## tetragonal Ba2Pt4Bi3Sb (space group P-4m2, no. 115)
r²SCAN+rVV10 results
resistivity × MFP, worst axis: 71.7 ×10⁻¹⁶ Ω m²

## monoclinic Y4GeSeS2 (space group P2/m, no. 10)
r2SCAN meta-GGA results
resistivity × MFP, worst axis: 22.7 ×10⁻¹⁶ Ω m²

## monoclinic Ta2NbC2 (space group C2/c, no. 15)
r2SCAN meta-GGA results
resistivity × MFP, worst axis: 26.4 ×10⁻¹⁶ Ω m²

## Pd2GaTe (space group P21/c)
r2SCAN meta-GGA results
resistivity × MFP, worst axis: 37.4 ×10⁻¹⁶ Ω m²

## Sc2SbSe (space group P-6m2)
r2SCAN meta-GGA results
resistivity × MFP, worst axis: 24.4 ×10⁻¹⁶ Ω m²

## tetragonal NiPdCuAl (space group I-4m2, no. 119)
r2SCAN meta-GGA results
resistivity × MFP, worst axis: 14.6 ×10⁻¹⁶ Ω m²

## hexagonal SrPd4Al6 (space group P-6m2, no. 187)
r2SCAN meta-GGA results
resistivity × MFP, worst axis: 23.6 ×10⁻¹⁶ Ω m²

## LiThPt2Ga2 (space group P-3m1)
r2SCAN meta-GGA results
resistivity × MFP, worst axis: 18.6 ×10⁻¹⁶ Ω m²

## tetragonal TlCrBrCl2 (space group P4/mmm, no. 123)
r²SCAN+U+rVV10 results
resistivity × MFP, worst axis: 55.4 ×10⁻¹⁶ Ω m²
charge-current spin polarization Pj: 100 %

## tetragonal BaCu6P4 (space group I4/mmm, no. 139)
r2SCAN meta-GGA results
resistivity × MFP, worst axis: 41.0 ×10⁻¹⁶ Ω m²

## monoclinic Sr2CaBiO6 (space group P2_1/c, no. 14)
r2SCAN meta-GGA results
resistivity × MFP, worst axis: 129 ×10⁻¹⁶ Ω m²
charge-current spin polarization Pj: -100 %

## Sc5RuIn4 (space group P4/mmm)
r2SCAN meta-GGA results
resistivity × MFP, worst axis: 23.0 ×10⁻¹⁶ Ω m²
charge-current spin polarization Pj: -10 %

## tetragonal CoRu3Al4 (space group I4/mmm, no. 139)
r2SCAN meta-GGA results
resistivity × MFP, worst axis: 10.3 ×10⁻¹⁶ Ω m²

## trigonal YNb3Fe8 (space group P3m1, no. 156)
r2SCAN meta-GGA results
resistivity × MFP, worst axis: 18.3 ×10⁻¹⁶ Ω m²
charge-current spin polarization Pj: 5 %

## orthorhombic In3Sn (space group Immm, no. 71)
r2SCAN meta-GGA results
resistivity × MFP, worst axis: 10.3 ×10⁻¹⁶ Ω m²

## tetragonal ScCoRu2C (space group P4/mmm, no. 123)
r2SCAN meta-GGA results
resistivity × MFP, worst axis: 21.4 ×10⁻¹⁶ Ω m²